First-principles data

Calculations on CoO(Me-amd) adsorbed on Co(0001) (Me-amd: N,N'-dimethylacetamidinate) with rev-vdW-DF2 yield a Co-O bond length within the adsorbate of 1.88 Å.